DFT results

non-crystalline In–Ga–Zn oxide with [In]:[Ga]:[Zn] = 1:3:6, O atom (of a hydroxyl; neighbours Zn at 2.03 Å (which has 5 O), Zn at 2.19 Å (4 O), In at 2.28 Å (6 O); H at 0.982 Å; 0.98 Å from the defect) at an O vacancy holding two H (charge +2; as one H on metal and a hydroxyl; the missing O was bonded to 2 Ga and 1 Zn; nearest metals Ga at 1.8 Å, Ga at 1.9 Å, Zn at 2.6 Å, Zn at 3.2 Å and Ga at 3.4 Å)
functional: LAK on r2SCAN geometries
remark: such values missed their lab check; a learned potential made the glass
¹⁷O quadrupolar coupling constant C_Q: -5.31 MHz
electric field gradient asymmetry parameter: 0.51